KYS2 (R-3m)
functional: r²SCAN
electron effective mass: 0.59 mₑ